At the PBEsol on HSE06 geometries level, a complex of Li at the Ga position and Li in an interstitial position (Li_Ga–Li_i) in β-Ga2O3 (C2/m) (charge 0, spin 1/2, on the Ga site with 4 O at a mean 1.84 Å, about C1 symmetry, nucleus: O with 3 Ga at 1.85 to 1.99 Å, 2.5 Å from the atom with the most spin) (remark: a lower, rearranged state exists) shows an isotropic ¹⁷O hyperfine coupling a of -23.0 MHz, an axial ¹⁷O hyperfine coupling b (A∥ = a + 2b) of -30.0 MHz, a quadrupole coupling eQVzz/h of ¹⁷O of 2.51 MHz and a net spin on the atom (in its Voronoi cell) of 0.186 electrons.

At the r2SCAN on HSE06 geometries level, Mn at the Hf position (Mn_Hf) in hafnon (HfSiO4) (charge +1, spin 2, about Cs symmetry, nucleus: O with 1 Si at 1.65 Å, 1 Mn at 1.90 Å and 1 Hf at 2.38 Å, 1.9 Å from the atom with the most spin) (remark: the ground state is unsure; in a test radical the isotropic part was over 25% off the all-electron value) shows an isotropic ¹⁷O hyperfine coupling a of -0.62 MHz and an axial ¹⁷O hyperfine coupling b (A∥ = a + 2b) of 2.19 MHz.

At the DD-PBE0 on HSE06 geometries level, a complex of Al at the Zr position and Al at the Zr position (Al_Zr–Al_Zr) in monoclinic ZrO2 (P21/c) (charge -1, spin 1/2, about C1 symmetry, nucleus: O with 1 Al at 1.84 Å and 2 Zr at 2.19 to 2.23 Å, 2.4 Å from the atom with the most spin) (remark: this charge is never the stable one) shows an isotropic ¹⁷O hyperfine coupling a of -39.2 MHz, an axial ¹⁷O hyperfine coupling b (A∥ = a + 2b) of -31.3 MHz, a quadrupole coupling eQVzz/h of ¹⁷O of -2.63 MHz and a net spin on the atom (in its Voronoi cell) of 0.186 electrons.

According to r2SCAN on HSE06 geometries, a complex of Ga at the Hf position and W at the Hf position (Ga_Hf–W_Hf) in HfZrO4 (Pc) (polar orthorhombic phase, Hf and Zr in alternate (001) planes, charge -2, spin 3/2, about C1 symmetry, nucleus: O with 1 Zr at 2.11 Å, 1 Hf at 2.12 Å and 1 W at 2.12 Å, 2.12 Å from the atom with the most spin) (remark: in a test radical the isotropic part was over 25% off the all-electron value) has an isotropic ¹⁷O hyperfine coupling a of -2.49 MHz and an axial ¹⁷O hyperfine coupling b (A∥ = a + 2b) of 1.39 MHz.

According to DD-PBE0 on HSE06 geometries, a complex of N at the O position and Zn at the Al position (N_O–Zn_Al) in alpha-Al2O3 (charge -1, spin 1/2, about C1 symmetry, nucleus: O with 4 Al at 1.85 to 1.99 Å, 2.63 Å from the atom with the most spin) has an isotropic ¹⁷O hyperfine coupling a of -11.9 MHz, an axial ¹⁷O hyperfine coupling b (A∥ = a + 2b) of -5.51 MHz, a quadrupole coupling eQVzz/h of ¹⁷O of 2.39 MHz and a net spin on the atom (in its Voronoi cell) of 0.030 electrons.

At the HSE level, a complex of As at the Ge position and a vacant O site (As_Ge–Va_O) in rutile GeO2 (P42/mnm) (charge 0, spin 1/2, about Cs symmetry, nucleus: O with 2 Ge at 1.83 to 1.92 Å and 1 As at 1.97 Å, 1.92 Å from the atom with the most spin) (remark: this charge is never the stable one) shows an isotropic ¹⁷O hyperfine coupling a of -26.1 MHz, an axial ¹⁷O hyperfine coupling b (A∥ = a + 2b) of -15.0 MHz, a quadrupole coupling eQVzz/h of ¹⁷O of 7.36 MHz, a field-gradient asymmetry η of 0.39, a net spin on the atom (in its Voronoi cell) of 0.085 electrons and a net s spin on the atom (in its PAW sphere) of 0.003 electrons.

According to HSE, a complex of F at the O position and Ti at the Hf position (F_O–Ti_Hf) in HfO2 (Pca21) (charge +2, spin 1/2, on the O site with 3 Hf at a mean 2.10 Å, about C1 symmetry, nucleus: O with 3 Hf at 2.01 to 2.20 Å, 4.98 Å from the atom with the most spin) (remark: the electron may be partly the host's own) has an isotropic ¹⁷O hyperfine coupling a of -2.88 MHz, an axial ¹⁷O hyperfine coupling b (A∥ = a + 2b) of -2.74 MHz, a quadrupole coupling eQVzz/h of ¹⁷O of 1.79 MHz, a field-gradient asymmetry η of 0.39, a net spin on the atom (in its Voronoi cell) of 0.015 electrons and a net p spin on the atom (in its PAW sphere) of 0.013 electrons.

At the HSE level, Ge on Si's site next to Hf on Si's site in alpha-quartz SiO2 (P3221) (charge -1, spin 1/2, about C1 symmetry, nucleus: O with 1 Si at 1.59 Å and 1 Ge at 1.83 Å, 1.83 Å from the atom with the most spin) (remark: a lower, rearranged state exists) shows an isotropic ¹⁷O hyperfine coupling a of -139 MHz, an axial ¹⁷O hyperfine coupling b (A∥ = a + 2b) of -20.2 MHz, a quadrupole coupling eQVzz/h of ¹⁷O of -4.62 MHz, a field-gradient asymmetry η of 0.60, a net spin on the atom (in its Voronoi cell) of 0.130 electrons and a net s spin on the atom (in its PAW sphere) of 0.016 electrons.

According to r2SCAN on HSE06 geometries, a complex of Al at the Y position and a vacant O site (Al_Y–Va_O) in bixbyite Y2O3 (charge -1, spin 1/2, on the Y site with 6 O at a mean 2.28 Å, about C1 symmetry, nucleus: O with 4 Y at 2.24 to 2.34 Å, 6.18 Å from the atom with the most spin) (remark: in a test radical the isotropic part was over 25% off the all-electron value) has an isotropic ¹⁷O hyperfine coupling a of -9.29 MHz and an axial ¹⁷O hyperfine coupling b (A∥ = a + 2b) of -1.25 MHz.

At the DD-PBE0 on HSE06 geometries level, Pd on Zn's site in wurtzite ZnO (P63mc) (charge +2, spin 1, about C3v symmetry, nucleus: O with 1 Pd at 2.00 Å and 3 Zn at 2.01 to 2.06 Å, 2.0 Å from the atom with the most spin, mean of 3 alike) shows an isotropic ¹⁷O hyperfine coupling a of -24.4 MHz, an axial ¹⁷O hyperfine coupling b (A∥ = a + 2b) of -16.7 MHz, a quadrupole coupling eQVzz/h of ¹⁷O of -5.91 MHz and a net spin on the atom (in its Voronoi cell) of 0.317 electrons.

According to DD-PBE0 on HSE06 geometries, a complex of a vacant O site and a vacant O site (Va_O–Va_O) in zircon (ZrSiO4) (charge +1, spin 1/2, about C2v symmetry, nucleus: O with 1 Si at 1.63 Å and 2 Zr at 2.16 to 2.24 Å, 3.52 Å from the atom with the most spin, mean of 4 alike) has an isotropic ¹⁷O hyperfine coupling a of -2.95 MHz, an axial ¹⁷O hyperfine coupling b (A∥ = a + 2b) of -1.50 MHz, a quadrupole coupling eQVzz/h of ¹⁷O of -2.49 MHz and a net spin on the atom (in its Voronoi cell) of 0.018 electrons.

According to HSE, a complex of N at the O position and a vacant Mg site (N_O–Va_Mg) in MgO (Fm-3m) (charge 0, spin 1/2, about Cs symmetry, nucleus: O with 1 N at 1.42 Å and 3 Mg at 1.99 to 2.29 Å, 1.42 Å from the atom with the most spin) (remark: this charge is never the stable one) has an isotropic ¹⁷O hyperfine coupling a of -22.3 MHz, an axial ¹⁷O hyperfine coupling b (A∥ = a + 2b) of -35.6 MHz, a quadrupole coupling eQVzz/h of ¹⁷O of -12.9 MHz, a field-gradient asymmetry η of 0.51, a net spin on the atom (in its Voronoi cell) of 0.196 electrons and a net s spin on the atom (in its PAW sphere) of 0.004 electrons.

According to DD-PBE0 on HSE06 geometries, a complex of Ga at the Sn position and N at the O position (Ga_Sn–N_O) in rutile SnO2 (charge -1, spin 1/2, about C2v symmetry, nucleus: O with 3 Sn at 2.04 to 2.09 Å, 2.71 Å from the atom with the most spin) has an isotropic ¹⁷O hyperfine coupling a of 6.49 MHz, an axial ¹⁷O hyperfine coupling b (A∥ = a + 2b) of -1.09 MHz, a quadrupole coupling eQVzz/h of ¹⁷O of 6.23 MHz and a net spin on the atom (in its Voronoi cell) of -0.001 electrons.

According to HSE, a complex of N at the O position and N at the O position (N_O–N_O) in cubic In2O3 (charge +2, spin 1, about C2 symmetry, nucleus: O with 4 In at 2.16 to 2.23 Å, 2.83 Å from the atom with the most spin, mean of 2 alike) has an isotropic ¹⁷O hyperfine coupling a of -6.44 MHz, an axial ¹⁷O hyperfine coupling b (A∥ = a + 2b) of -1.51 MHz, a quadrupole coupling eQVzz/h of ¹⁷O of 1.09 MHz, a field-gradient asymmetry η of 0.81, a net spin on the atom (in its Voronoi cell) of 0.026 electrons and a net s spin on the atom (in its PAW sphere) of 0.002 electrons.

At the HSE level, a complex of F at the O position and N at the O position (F_O–N_O) in anatase TiO2 (charge +1, spin 1/2, about Cs symmetry, nucleus: O with 3 Ti at 1.81 to 2.06 Å, 2.55 Å from the atom with the most spin) (remark: this charge is never the stable one) shows an isotropic ¹⁷O hyperfine coupling a of -1.48 MHz, an axial ¹⁷O hyperfine coupling b (A∥ = a + 2b) of -1.56 MHz, a quadrupole coupling eQVzz/h of ¹⁷O of 1.09 MHz, a field-gradient asymmetry η of 0.67, a net spin on the atom (in its Voronoi cell) of 0.011 electrons and a net p spin on the atom (in its PAW sphere) of 0.010 electrons.